{"compound": "strontium titanium oxide (Sr2TiO4)", "space_group": "Fmmm", "system": "neutral Ti monovacancy (V_Ti), biaxial ε∥ = -2%, (110) plane in the ordered lattice's basis, cell size 35 atoms", "method": "SCAN", "M_tot per cell [μB]": 4, "largest atomic spin magnetic moment [μB]": 0.679}
{"compound": "Hf-Pt-Cd compound Hf4PtCd", "space_group": "C2/m", "system": "(100) face, d_slab = 11.5 Å", "method": "PBE", "mean distance to the closest neighbouring atom [Å]": 2.833, "film thickness measured between the outermost atomic centers [Å]": 9.577, "minimum nearest-neighbour distance [Å]": 2.675}
{"compound": "In3P2As", "space_group": "P-3m1", "system": "In-site Cd (Cd_In) (next to 3 As and 3 P), 8.33% Cd doping", "method": "LAK", "near-Fermi-level density of states (DOS, window half-width ≈ 0.4 eV) [states/eV per atom]": 0.437}
{"compound": "magnesium mercury zinc oxide (Mg2HgZnO4)", "space_group": "P4/mmm", "system": "neutral O monovacancy (V_O) (next to 2 Hg and 4 Mg), periodic cell with 32 atoms", "method": "PBEsol", "near-Fermi-level density of states (DOS, window half-width ≈ 0.4 eV) [states/eV per atom]": 0.011}
{"compound": "HfTiGe2Si2", "space_group": "F222", "method": "LDA", "near-Fermi-level density of states (DOS, window half-width ≈ 0.2 eV) [states/eV per atom]": 0.349}
{"compound": "tantalum niobium phosphide (TaNb2P3)", "space_group": "C2", "system": "Nb-site Mo (Mo_Nb) (site 1 of 3), 8.33% Mo doping", "method": "r2SCAN", "unit-cell parameter a [Å]": 4.701, "length of lattice vector b [Å]": 11.43, "length of lattice vector c [Å]": 7.431, "avg. dopant–NN distance (6 neighbors) [Å]": 2.507, "ΔV/V (per-atom volumes) [%]": -0.513}
{"compound": "4H-Au", "space_group": "P63/mmc", "system": "(0001) surface, 16.7 Å film", "method": "PBE", "near-Fermi-level density of states (DOS, window half-width ≈ 0.2 eV) [states/eV per atom]": 0.323}
{"compound": "Zn6S3SeTe2", "space_group": "P3m1", "system": "S-site As (As_S) (site 1 of 3), on 1 of 9 sublattice sites", "method": "PBE", "calculated maximum gap around the Fermi energy [eV]": 0.546, "calculated highest occupied to lowest unoccupied eigenvalue gap [eV]": 0.000}
{"compound": "BeHg2Zn2Te5", "space_group": "R3m", "system": "(11-20) surface, 8.8 Å film", "method": "PBE", "calculated lowest direct bandgap [eV]": 1.136}
{"compound": "Tl4Al4P4SbAs3", "space_group": "P3m1", "method": "r2SCAN", "E_f [eV per atom]": -0.17}
{"compound": "rutile VO2", "system": "(100) face, d_slab = 11.3 Å", "method": "PBEsol", "γ_surf [J m⁻²]": 0.71}
{"compound": "CdHgSeTe", "space_group": "P3m1", "system": "(11-20) surface, 6.8 Å film", "method": "PBE", "electron affinity [eV]": 4.29}
{"compound": "V2MnFe", "space_group": "P4/mmm", "system": "(110) surface, 6.0 Å film", "method": "r2SCAN", "remark": "doubtful", "near-Fermi-level density of states (DOS, window half-width ≈ 0.2 eV) [states/eV per atom]": 0.687, "spin polarisation in the vicinity of the Fermi level [%]": -20.94, "largest atomic spin magnetic moment [μB]": 3.389}
{"compound": "SnSb2Te4", "system": "Sb-site Ti (Ti_Sb) in a sheet, on 1 of 8 sublattice sites", "method": "r2SCAN", "remark": "doubtful: the run may have ended in a false, metastable or unconverged electronic or spin state", "largest atomic spin magnetic moment [μB]": 0.947}
{"compound": "Pd", "system": "(111)-oriented film, approximately 13 Å thick", "method": "PBE", "near-Fermi-level density of states (DOS, window half-width ≈ 0.2 eV) [states/eV per atom]": 2.175}
{"compound": "Pt2Se3Te", "system": "nanosheet", "method": "PBE", "remark": "doubtful", "electron affinity [eV]": 4.79}
{"compound": "VPBr", "space_group": "P63mc", "system": "sheet, 3 layers", "method": "PBE+D3(BJ)", "near-Fermi-level density of states (DOS, window half-width ≈ 0.2 eV) [states/eV per atom]": 0.858, "spin polarisation in the vicinity of the Fermi level [%]": -25.45, "largest atomic spin magnetic moment [μB]": 0.362}
{"compound": "indium aluminum sulfide (InAlS3)", "space_group": "R32", "method": "HSE06@PBE", "calculated energy band gap [eV]": 2.22}
{"compound": "zinc telluride (ZnTe)", "system": "(110)-oriented film, approximately 9 Å thick, with Se on the outermost Te sites", "method": "PBE", "electron affinity [eV]": 4.11}
{"compound": "strontium calcium lead oxide (SrCaPb2O6)", "space_group": "I-42m", "method": "SCAN", "remark": "doubtful: it includes the strain energy of another functional's geometry", "E_f [eV per atom]": -1.90}
{"compound": "aluminum indium nitride (Al3InN4)", "space_group": "Pm-3m", "method": "PBE+D3", "average volume per atom [Å³ per atom]": 9.7}
{"compound": "ZrSiC2", "space_group": "R3m", "system": "In substituting for Si, 1 in 7", "method": "HSE06", "remark": "doubtful", "M_tot per cell [μB]": 0.499, "largest atomic spin magnetic moment [μB]": 0.025}
{"compound": "CrB-type SrSi", "space_group": "Cmcm", "system": "(001) surface, 8.1 Å film", "method": "PBE", "γ_surf [J m⁻²]": 0.66}
{"compound": "alpha-CaF2", "system": "F-site O (O_F), on 1 of 32 sublattice sites", "method": "PBEsol", "M_tot per cell [μB]": 1}
{"compound": "NaSbSSe", "space_group": "R3m", "method": "PBE", "average volume per atom [Å³ per atom]": 24.8}
{"compound": "quartz-type GeO2", "system": "(0001) face, d_slab = 5.7 Å", "method": "r2SCAN", "remark": "doubtful: it includes the strain energy of another functional's geometry", "γ_surf [J m⁻²]": 1.94}
{"compound": "rock-salt ScN", "method": "PBEsol", "unit-cell parameter a [Å]": 4.472, "D_calc [g/cm3]": 4.378, "mean distance to the closest neighbouring atom [Å]": 2.236, "mean nearest-neighbour (NN) distance of nitrogen for a coordination number of 6 [Å]": 2.236, "experiment": "a = 4.496 Å (face-centred cubic), density = 4.21 g/cm³ (cubic, theoretical (fully dense) density)"}
{"compound": "wurtzite InN", "space_group": "P63mc", "system": "(10-10) surface, 9.2 Å film", "method": "r2SCAN", "ionization potential (IP) [eV]": 5.21}
{"compound": "Hf2Zr2TiWN6", "space_group": "C2", "method": "vdW-DF-cx", "average volume per atom [Å³ per atom]": 11.1}
{"compound": "Ca2ZnN2", "space_group": "I4/mmm", "system": "neutral N vacancy, 25-atom cell, from the pure elements", "method": "PET-OMat-S (machine-learned potential)", "E_form [eV]": 1.31}
{"compound": "Al2AsSb", "space_group": "R3m", "system": "(11-20) surface, 10.5 Å film", "method": "SevenNet-0 (machine-learned potential)", "γ_surf [J m⁻²]": 0.46}
{"compound": "indium gallium aluminum phosphide (In4GaAlP6)", "space_group": "Pm", "system": "P-site C (C_P) (next to 2 Ga and 2 In), on 1 of 12 sublattice sites", "method": "SCAN", "calculated maximum gap around the Fermi energy [eV]": 0.833, "calculated highest occupied to lowest unoccupied eigenvalue gap [eV]": 0.000}